transition-state theory on ωB97M-V//r2SCAN+rVV10 run on hydroxylated monoclinic HfO2(-111) surface with 2.3 terminal and 2.3 bridging OH groups per nm², reaction O-H* + Ru(tmm)(CO)3 → O-Ru(CO)3(tmm·H)* (Ru(tmm)(CO)3 = tricarbonyl(trimethylenemethane)ruthenium), 1.31 nm² cell, gas at 10 Pa (remark: r2SCAN+rVV10 missed its lab check on sticking probabilities; a lower path may exist; includes a surface proton's move; the adsorbed and transition states count from slightly different forms of the surface; the product can fall back, so it assumes a further step that takes 1 s; the reference surface relaxed to a lower form; the surface rearranged as it relaxed; with estimated vibrations) finished: log10 of the net turnover frequency in s⁻¹ at 150 °C, neglecting competing reactions = -10.6, log10 of the net turnover frequency in s⁻¹ at 250 °C, neglecting competing reactions = -10.8, log10 of the net turnover frequency in s⁻¹ at 350 °C, neglecting competing reactions = -11.4, log10 of the net turnover frequency in s⁻¹ at 450 °C, neglecting competing reactions = -11.9
RPBE//r2SCAN+rVV10 run on clean Ru(0001) surface, reaction C8H20NSi* + H2O → SiMe2(nBu)(NMe2) + OH* at a full inhibitor layer of butyl(dimethylamino)dimethylsilane (bound by SiMe2(nBu)(NMe2) → SiC8H20N* + ½ H2; 1.9 per nm²), 1.57 nm² cell (remark: r2SCAN+rVV10 missed its lab check on layers' densities and losses) finished: Ea from the adsorbed state = 1.06 eV, apparent activation energy relative to the separated reactants = 1.33 eV, final-state energy with products adsorbed, relative to reactants at infinite separation = 0.39 eV, reaction energy including product desorption, relative to the separated reactants = -1.20 eV, desorption energy of the gaseous by-product = -1.59 eV
r2SCAN+rVV10 run on clean W(110) surface, WF6 adsorbed on a full inhibitor layer of acetylacetone (enol) (bound by Hacac → C5H7O2* + ½ H2; 2.7 per nm²), less one molecule per cell,, 1.48 nm² cell (remark: not checked against measurements) finished: non-dissociative adsorption energy (negative if bound) = -2.59 eV
transition-state theory on rev-vdW-DF2//r2SCAN+rVV10 run on clean (100) surface of TiN, reaction Hf(MeCp)2Me2 → C14H19Hf* + H* (by C-H scission, on the surface's metal atoms; Hf(MeCp)2Me2 = dimethylbis(methylcyclopentadienyl)hafnium), 1.78 nm² cell, gas at 10 Pa (remark: this method missed its lab check on sticking probabilities; assumes that the H is carried off; other bonds change too) finished: log10 of the net turnover frequency in s⁻¹ at 150 °C, neglecting competing reactions = -7.3, log10 of the net turnover frequency in s⁻¹ at 250 °C, neglecting competing reactions = -6.3, log10 of the net turnover frequency in s⁻¹ at 350 °C, neglecting competing reactions = -5.6, log10 of the net turnover frequency in s⁻¹ at 450 °C, neglecting competing reactions = -5.0